Crystal  Space group  System  Functional  Remark  Result  expt.
thortveitite-type In₂Ge₂O₇  C2/m, No. 12  Se_Ge defect, substituted fraction x = 1/8  HSE  doubtful: this method may have relaxed the cell to another structure than the given one  calculated width of the largest electronic gap close to E_F 2.281 eV; calculated E_LUMO − E_HOMO 2.281 eV  undoped In2Ge2O7 (C2/m): band gap = 4.43 eV
LaNi2O4  C2/c  K substituting for La, 1 in 4  r²SCAN  -  M_tot per cell 6 μ_B; maximum site-projected spin moment 0.722 μ_B  -
ScAuIn5  P4/mmm  neutral In-on-Au antisite, 28-atom cell  r²SCAN  -  average nearest-neighbor outward relaxation at the defect site 0.084 Å; largest atomic shift in the host crystal 0.100 Å  -
PtFe  Pmma  -  HSE  -  density of states within about 0.4 eV of the Fermi energy 0.423 states/eV per atom; degree of spin polarisation around E_F -49.23 %; maximum site-projected spin moment 3.474 μ_B  PtFe (CuAuI type, P4/mmm): ordered moment = 2.8 μB (for Fe, 300 K, ordered, moment parallel to c, neutron diffraction)
monoclinic Pd₃Au₈(001)  C2/m, No. 12  film thickness 9.9 Å  GGA-PBEsol  -  surface energy σ 1.7 J/m²  -
Y4AgZn  P4/mmm  (110) surface, 7.5 Å film  WC  -  density of states within about 0.2 eV of the Fermi energy 1.322 states/eV per atom  -
monoclinic Y₄SiSeS₂  P2/m, No. 10  Va_S⁰ defect (site 1 of 2), 32-atom supercell, referenced to the pure elements  HSE  doubtful: it includes the strain energy of another functional's geometry  energy of formation 4.7 eV  -
α-OsP4  P21/c  (010) surface, 9.3 Å film  HSE  -  calculated direct gap E_g,dir 1.011 eV  bulk OsP4 (h, triclinic, P-1): band gap = 0.6 eV (powder, 450 to 500 K, thermal gap, twice the resistivity activation energy, resistivity vs temperature)
orthorhombic Ba₂AuSe  Cmcm, No. 63  -  r²SCAN  -  a 4.593 Å; b lattice parameter 25.79 Å; c-axis length 4.805 Å; ρ_calc 6.425 g/cm3; average nearest-neighbour interatomic distance 3.218 Å; minimum interatomic distance 3.092 Å  -
rhombohedral CsNdS₂  R3̄m, No. 166  -  GGA-PBEsol  -  magnetization M 0.8 μB/atom  -
Cd4HgS3Te2  Cm  (010) surface, 8.6 Å film  SCAN+rVV10  -  calculated direct gap E_g,dir 1.607 eV  -
LaAuAs  P3m1  (11-20) surface, 11.0 Å film  MS-PBEl  -  work function 3.9 eV  -
tetragonal Y₂PtNi₃Si₄  P4̄m2, No. 115  Bi_Si defect (site 1 of 3), substituted fraction x = 1/16  BEEF-vdW  -  density of states within about 0.4 eV of the Fermi energy 0.487 states/eV per atom  -
fergusonite LuTaO₄  C2/c, No. 15  -  GGA-PBEsol  -  enthalpy of formation -3.3 eV atom⁻¹  -
PdNiF6  R-3  (11-20) surface, 7.4 Å film  GGA-PBEsol  -  conduction band minimum below the vacuum level 7.5 eV  -
tetragonal TiTa₄Mo₅(110)  P4/mmm, No. 123  film thickness 9.0 Å  HISS  -  work function 4.9 eV  -
tetragonal K₂CdGeO₄(100)  I4̄, No. 82  film thickness 5.9 Å  LDA  -  conduction band minimum below the vacuum level 2.5 eV  -
monoclinic ordered Ga₀.₈₇₅Al₀.₁₂₅As₀.₂₅Sb₀.₇₅  Pm, No. 6  -  HSE  -  calculated width of the largest electronic gap close to E_F 0.442 eV; calculated E_LUMO − E_HOMO 0.442 eV  -
orthorhombic Ba₂Au₃Si  Pmm2, No. 25  -  SCAN+rVV10  -  density of states within about 0.4 eV of the Fermi energy 0.522 states/eV per atom  -
Mg2Si3O8  C2/m  (110) surface, 14.2 Å film  PBEsol+D3(BJ)  -  conduction band minimum below the vacuum level 2.9 eV  -
hexagonal CsVI₃  P6₃/mmc, No. 194  Va_I⁰ defect, 30-atom supercell, referenced to the pure elements  PET-OMat-S+D3(BJ) (machine-learned potential)  not the ground state  energy of formation 3.2 eV  -
hexagonal CsZnAs(112̄0)  P6̄m2, No. 187  film thickness 6.3 Å  HSE  -  ionisation energy 3.8 eV  -
monoclinic La₆GeTe₅  C2/m, No. 12  Br_Te defect (site 3 of 3), substituted fraction x = 1/15  MGGAC  -  density of states within about 0.4 eV of the Fermi energy 0.537 states/eV per atom  -
2H-NbS₂  -  P_S defect, dopant: P, 2.78%  HSE06+D3(BJ)  doubtful: the cells may differ in a second way, such as a distortion that only some of them made, so their differences needn't come from the stated change  density of states within about 0.4 eV of the Fermi energy 0.365 states/eV per atom  -
hexagonal LaScCu₄  P6/mmm, No. 191  -  HSE  doubtful: it includes the strain energy of another functional's geometry  enthalpy of formation -0.2 eV atom⁻¹  -
hexagonal Sr₂RuGa₃  P6₃/mmc, No. 194  Va_Sr⁰ defect, 36-atom supercell, referenced to the pure elements  optB88-vdW  doubtful: it includes the strain energy of another functional's geometry  energy of formation 1.5 eV  -
Cr2Co3Ni3S8  F222  -  PET-OMat-S (machine-learned potential)  -  V/N 17 Å³/atom  -
monoclinic BaAl₄O₇  C2/c, No. 15  Zn_Al defect (site 2 of 2), substituted fraction x = 1/8  MACE-MPA-0 (machine-learned potential)  -  substitution energy 5.3 eV  -
monoclinic ordered Al₀.₆₂₅Ga₀.₃₇₅As₀.₇₅Sb₀.₂₅  Cm, No. 8  -  MACE-MPA-0 (machine-learned potential)  -  enthalpy of formation -0.3 eV atom⁻¹  -
hexagonal Ba₂NiSi₃  P6̄2m, No. 189  Sb_Si defect (site 1 of 2), substituted fraction x = 1/18  GGA-PBEsol  -  substitution energy -0.2 eV  -
orthorhombic ordered ZrW₀.₅Mo₀.₅S₄  Pmm2, No. 25  Va_S⁰ defect (next to 1 W and 2 Zr), 24-atom supercell, referenced to the pure elements  HSE06+D3(BJ)  doubtful: it includes the strain energy of another functional's geometry  energy of formation 2.9 eV  -
trigonal CoNiCu₂(112̄0)  P3m1, No. 156  film thickness 3.7 Å  HSE  -  magnetization M 0.7 μB/atom  -